First-principles data

When Pt-site Ag in tetragonal Fe2Co2PtNi7 in No. 123 (on 1 of 4 sublattice sites) is calculated with DFT-PBEsol, the electronic density of states near the Fermi level (within about 0.4 eV) is 1.094 states/eV per atom, the near-EF spin polarization is -42.60 %, the cell spin magnetic moment is 52.02 μB and the highest spin magnetic moment among all atomic sites is 2.760 μB. When Ni-site Pt (next to 4 Fe, 4 Mn and 4 Ni) in tetragonal Mn2Fe2Ni3 in No. 107 (with 16.7% platinum) is calculated with TASK, the electronic density of states near the Fermi level (within about 0.4 eV) is 0.756 states/eV per atom, the near-EF spin polarization is -51.43 %, the cell spin magnetic moment is 28.77 μB and the highest spin magnetic moment among all atomic sites is 3.477 μB. We ran DFT-HSE06 on Mg-site Ca in cubic MgLaCuZn in No. 216 (on 1 of 8 sublattice sites) and found that its electronic density of states near the Fermi level (within about 0.4 eV) is 0.470 states/eV per atom. We ran DFT-r2SCAN on the (010) surface of PtPdSi in Amm2 (14.9 Å film) (remark: doubtful: the cells may differ in a second way, such as a distortion that only some of them made, so their differences needn't come from the stated change) and found that its surface formation energy is 1.83 J m-2. We ran DFT-HSE06 on the neutral Se vacancy (site 3 of 4) in triclinic Pb7SnSe8 in No. 2 (periodic cell with 32 atoms) and found that its computed ε(lowest unoccupied) − ε(highest occupied) is 0.189 eV. When 2H-NbS2 is calculated with DFT-HSE06, the electronic density of states near the Fermi level (within about 0.4 eV) is 0.608 states/eV per atom. We ran DFT-r2SCAN on monoclinic KEuPdO3 in No. 12 and found that its highest spin magnetic moment among all atomic sites is 5.973 μB. When tetragonal Cr2FeRhN in No. 123 is calculated with DFT-PBEsol (remark: doubtful), the a is 3.773 Å and the unit-cell edge length c is 3.719 Å. When Zr-site Hf in a sheet of ZrSe2I2 (with 25% hafnium) is calculated with TASK, the VBM depth below vacuum is 6.08 eV. When Be-site Ru in B3 BeS (on 1 of 27 sublattice sites) is calculated with DFT-r2SCAN, the a is 4.891 Å, the average bond length at the dopant site (4 nearest neighbors) is 2.289 Å and the ΔV_atom/V_atom is 1.363 %. When As-site Pb (site 1 of 2) in trigonal Hf2As in No. 157 (on 1 of 9 sublattice sites) is calculated with optB88-vdW (remark: doubtful: it includes the strain energy of another functional's geometry), the substitution energy E_sub is 2.88 eV. When Hf substituting for Sr (8-fold site) in β-Sr2SiO4 in P21/c (1 in 8) is calculated with BLYP (remark: doubtful: differences from other cells or methods may come from unequal k-meshes, smearings or other settings), the highest spin magnetic moment among all atomic sites is 1.018 μB.